Simulation summary

With PET-MAD-S 1.6 (machine-learned potential), we obtain for a neutral Si vacancy in Ba3Al2Si2 (Immm) (35-atom cell, from the pure elements) an energy of formation of 2.19 eV.